Calculated properties

With PET-OMat-S (machine-learned potential), we obtain for InAl4P2As3 (space group Cm) a Debye temperature derived from elastic moduli of 379.1 K.